Simulation summary

K$_{2}$InVCl$_{6}$ [P-1] was studied in r²SCAN+U+rVV10 shifted to the HSE06 gap, where its RI at 589 nm (vibration direction 10° from a) equals 1.56, its RI at 589 nm (33° from the c axis) equals 2.08 and its refractive index n for 589 nm light polarised nearly perpendicular to (010) equals 2.31. Within r²SCAN shifted to the HSE06 gap, Ba2BiTaO6 [C2/m] is found to have a refractive index at 589 nm for light polarized along b of 2.27, a RI at 589 nm (vibration direction 21° from a) of 2.27 and a RI at 589 nm (15° from the c axis) of 2.28. SrPr2Sc2O7 [I4/mmm] was studied in r²SCAN shifted to the HSE06 gap, where its refractive index for 589 nm light polarised normal to the c axis equals 2.04 and its n (E ∥ c, λ = 589 nm) equals 2.08. Within r²SCAN shifted to the HSE06 gap, Ca5PaN5 [C2/m] is found to have a RI at 589 nm (vibration direction 8° from a) of 2.36, a refractive index at 589 nm for light polarized along b of 2.76 and a refractive index n for 589 nm light polarised almost normal to the a–b plane of 2.78.